First-principles data

monoclinic BaO5Te2 (P2/c) / G0W0 with spin-orbit coupling / calculated band gap 4.79 eV
monoclinic I2O2Pb2Zn (C2/m) / r2SCAN+rVV10 / calculated band gap 2.58 eV
LuAsO4 (Cmcm) / r²SCAN / calculated band gap 4.28 eV
hexagonal BiDyRh (P-62m) / r²SCAN (remark: 4f levels left out) / calculated band gap 0.00 eV
kesterite-type Ag2GeSe4Zn / HSE06 / calculated band gap 1.28 eV
tetragonal BiO8SmV2 (I-4m2) / HSE06 (remark: 4f levels left out) / calculated band gap 4.36 eV
ZrCl2 (P63/mmc) / HSE06 / calculated band gap 1.37 eV
rhombohedral AuPSi (R3m) / HSE06 / calculated band gap 1.42 eV